Computed values

Formula  Symmetry  Functional  Remark  Energy of mixing from InGa3SeS3 and AlGa3SeS3 in the P3m1 structure [meV/atom]
AlGa9In2S9Se3  P31m  r²SCANh  doubtful: it includes the strain energy of another functional's geometry  -7.478